DFT results

- Cs3Nb2AsSe11 [Cc]: r2SCAN+rVV10 shifted to the HSE06 gap refractive index at long wavelengths 2.64, electronic permittivity 6.96, refractive index at 589 nm 3.09, birefringence at long wavelengths 0.376, birefringence at 589 nm 0.639, onset of direct absorption at 1 per μm 2.05 eV
- CaCuPdF6 [P42nm]: r2SCAN shifted to the HSE06 gap refractive index at long wavelengths 1.61, electronic permittivity 2.59, refractive index at 589 nm 1.65, birefringence at long wavelengths 0.017, birefringence at 589 nm 0.015, Abbe number 21
- TlPaF6 [R-3m, no. 166]: r2SCAN shifted to the HSE06 gap refractive index at long wavelengths 1.61, electronic permittivity 2.58, refractive index at 589 nm 1.63, birefringence at long wavelengths 0.023, birefringence at 589 nm 0.024, Abbe number 48
- C10H15N9Zn [P-1, no. 2]: r2SCAN+rVV10 shifted to the HSE06 gap refractive index at long wavelengths 1.79, electronic permittivity 3.19, refractive index at 589 nm 1.84, birefringence at long wavelengths 0.336, birefringence at 589 nm 0.377, Abbe number 18
- Ba3BiSb [P2_1/c, no. 14]: r2SCAN shifted to the HSE06 gap+SOC refractive index at long wavelengths 3.18, electronic permittivity 10.1, refractive index at 589 nm 3.16, birefringence at long wavelengths 0.100, birefringence at 589 nm 0.087, onset of direct absorption at 1 per μm 1.04 eV
- Bi2GeSe4 [R3m, no. 160]: r2SCAN+rVV10 shifted to the HSE06 gap refractive index at long wavelengths 4.71, electronic permittivity 22.2, refractive index at 589 nm 5.43, birefringence at long wavelengths 0.186, birefringence at 589 nm 0.250, onset of direct absorption at 1 per μm 0.47 eV
- V7Sb3O24 [P1, no. 1]: r2SCAN+U shifted to the HSE06 gap refractive index at long wavelengths 1.97, electronic permittivity 3.86, refractive index at 589 nm 2.07, birefringence at long wavelengths 0.015, birefringence at 589 nm 0.024, onset of direct absorption at 1 per μm 2.37 eV
- Ca4BiSbI2 [P2/m, no. 10]: r2SCAN shifted to the HSE06 gap+SOC refractive index at long wavelengths 2.57, electronic permittivity 6.62, refractive index at 589 nm 3.08, birefringence at long wavelengths 0.061, birefringence at 589 nm 0.263, onset of direct absorption at 1 per μm 1.76 eV